Formula  Symmetry  Case  Theory  Remark  Result
KBaTa2O6  Fm-3m  -  HSE06  -  volume 13.1 Å³/atom
trigonal GeMgSe2  P-3m1  -  PBEsol  -  formation energy -0.69 eV/atom
tetragonal Er2InOSc  P4/mmm  -  HSE06  -  density of states within about 0.2 eV of the Fermi level 0.560 states/eV per atom; spin polarisation near the Fermi level -4.70 %; largest spin moment on one atom 3.032 μB
orthorhombic AlGaMg6  Amm2  -  PBEsol  doubtful  density of states within about 0.2 eV of the Fermi level 0.459 states/eV per atom
rhombohedral AsCdGaS  R3m  -  SOGGA11-X  -  computed smallest direct gap 3.068 eV
Sr2MnZnO2Te2  Cm  -  r2SCAN  -  hole mass (harmonic mean over directions) 0.793 m_e; highest zone-centre vibration of the computed cell 602.0 cm⁻¹; largest spin moment on one atom 3.844 μB
tetragonal LuNaO2  I41/amd  -  PET-OMat-S (machine-learned potential)  -  volume 12.9 Å³/atom
CdGeP2  P-4m2  on the lattice of ZnGeP2  optB86b-vdW  -  density of states within about 0.2 eV of the Fermi level 0.036 states/eV per atom
cubic AlH6NaSr  F-43m  sheared by +1.5% between the [001] and [110] axes  PBEsol  -  lowest optical phonon at the zone centre (negative if imaginary) 134.2 cm⁻¹; mean electronic relative permittivity 4.136; long-wavelength refractive index (mean over directions) 2.034
orthorhombic AsPRh3  I212121  ε_biax = +1.6% in the (100) plane  PET-OMat-S (machine-learned potential)  -  lowest optical phonon at the zone centre (negative if imaginary) -54.85 cm⁻¹
trigonal Cl2SZn2  P-3m1  -  TASK  doubtful  hole mass (harmonic mean over directions) 0.638 m_e
Rb2InBiCl6  R3  -  SevenNet-l3i5 (machine-learned potential)  -  lowest optical phonon at the zone centre (negative if imaginary) 32.72 cm⁻¹
BeHg2Zn2S5  R3m  -  PBEsol  without LO-TO splitting  highest zone-center phonon frequency 604 cm-1
rhombohedral Pb4SSe2Te  R3m  6 GPa  LDA  -  volume 25.9 Å³/atom
beta-BMo  Cmcm  ε_biax = -0.5% in the (010) plane  OFR2  -  density of states within about 0.2 eV of the Fermi level 0.445 states/eV per atom; mean Fermi velocity 5.900 10⁵ m/s; energy relative to the unstrained cell 0.956 meV/atom; mean in-plane stress, positive in tension -2.924 GPa
rhombohedral Ga5N4Sb  R3m  -  LDA  -  computed band gap 0.00 eV
orthorhombic CuMo3  Immm  -  EAM (force field)  doubtful: it relaxed to a cell whose proportions differ from the given one's by over 8%  shear modulus (Hill average) 94.83 GPa; Young's modulus (Hill average) 242.8 GPa; Poisson's ratio (Hill average) 0.280; longitudinal speed of sound in a polycrystal 5.685 km/s; transverse speed of sound in a polycrystal 3.142 km/s; elastic Debye temperature 420.9 K
tetragonal As4BeGe2Zn  I-4  -  SevenNet-l3i5+D3(BJ) (machine-learned potential)  without LO-TO splitting  highest zone-center phonon frequency 517 cm-1
Fe4HfSi3  P4/mmm  -2% biaxial strain in the (001) plane  r2SCAN  -  lowest optical phonon at the zone centre (negative if imaginary) 180.3 cm⁻¹
tetragonal Br4Si  I-42m  1 GPa  r2SCAN+D3(BJ)  -  computed band gap 4.51 eV
trigonal Bi4Cl3IS4  P3m1  -  SOGGA  doubtful: it includes the strain energy of another functional's geometry  formation energy -0.61 eV/atom
Cs4LiI5  R-3m  -  LDA  doubtful: it includes the strain energy of another functional's geometry  formation energy -1.69 eV/atom
tetragonal Au4La  I4/mmm  -  PBEsol  -  formation energy -0.55 eV/atom
CaLaIrIn  Amm2  -  r2SCAN+SOC  -  computed band gap 0.00 eV
CsRbZn2I6  Cm  -  PBEsol  doubtful: it relaxed to a cell whose proportions differ from the given one's by over 8%  mean electron effective mass 0.31 m_e
trigonal S2Se4Sn2Zr  P3m1  -  r2SCAN+rVV10  -  formation energy -0.87 eV/atom
cubic F6HgMgRb2  Fm-3m  -  r2SCAN  -  mean electron effective mass 0.62 m_e
tetragonal Mo3TaW2  P4/mmm  -  TPSS  -  volume 16.1 Å³/atom
WMo8  I4/mmm  -  PBEsol  -  computed band gap 0.00 eV
Sr2MnTeO6  Fm-3m  -  HSE06  not the ground state  highest zone-centre vibration of the computed cell 773.6 cm⁻¹; largest spin moment on one atom 4.369 μB
MgAg2Zn3  P6/mmm  -  PET-OMat-S (machine-learned potential)  -  shear modulus (Hill average) 33.53 GPa; Young's modulus (Hill average) 87.43 GPa; elastic constant C11 115.6 GPa; elastic constant C12 52.40 GPa; elastic constant C13 45.22 GPa; elastic constant C33 154.8 GPa
monoclinic Se4TiZr  P2/m  ε_biax = -3% in the (100) plane  optB88-vdW  -  density of states within about 0.2 eV of the Fermi level 0.242 states/eV per atom